Calculated properties

GGA-PBEsol gives zinc blende Al0.75Sc0.25N with Ge on 18.8% of the cation sites and compensating vacancies on 6.25% of the cation sites (stress-free, one quasi-random Al24Sc12Ge9N48 cell) (remark: not checked against measurements) a total energy relative to the wurtzite structure of 63.2 meV per formula unit.
GGA-PBEsol predicts that rock salt GaN with Mg on 4.17% of the cation sites and O on 4.17% of the anion sites (stress-free, one quasi-random Ga46Mg2N46O2 cell) (remark: the same calculation in r2SCAN+rVV10 missed its lab check) has a total energy relative to the wurtzite structure of 782.8 meV per formula unit.
r²SCAN gives h-BN-like Al0.83Sc0.17N with 2.08% In substitution on the cation sublattice, layers constrained to be planar (stress-free, Al39Sc8InN48 SQS supercell, one configuration) (remark: not checked against measurements) a total energy relative to the wurtzite structure of 168.3 meV per formula unit.
DFT-LDA predicts that ZnO in the flat-layer P6_3/mmc-type hexagonal structure (planarity imposed), cation sites 4.17% occupied by Sc and 2.08% vacant for charge neutrality (stress-free, Zn45Sc2O48 SQS supercell, one configuration) (remark: not checked against measurements) has a total energy relative to the wurtzite structure of 91.7 meV per formula unit.
DFT-LDA gives B3-type GaN with cation-site occupancies of 8.33% Ca and 8.33% Hf (stress-free, Ga40Ca4Hf4N48 SQS supercell, one configuration) (remark: not checked against measurements) a total energy relative to the wurtzite structure of 26.1 meV per formula unit.
DFT-LDA gives B3-type AlN with Er at 33.3% cation-site occupancy (stress-free, Al32Er16N48 SQS supercell, one configuration) (remark: not checked against measurements) a total energy relative to the wurtzite structure of 95.5 meV per formula unit.
HSE06 on r2SCAN+rVV10 geometries gives Mg-substituted ZnO in the rocksalt structure (Mg cation-site fraction 41.7%) (stress-free, Zn28Mg20O48 SQS supercell, one configuration) (remark: the same calculation in r2SCAN+rVV10 missed its lab check) a total energy relative to the wurtzite structure of 78.7 meV per formula unit.
GGA-PBEsol gives Cd-substituted ZnO in the rocksalt structure (Cd cation-site fraction 33.3%) (stress-free, Zn32Cd16O48 SQS supercell, one configuration) (remark: the same calculation in r2SCAN+rVV10 missed its lab check) a total energy relative to the wurtzite structure of 160.0 meV per formula unit.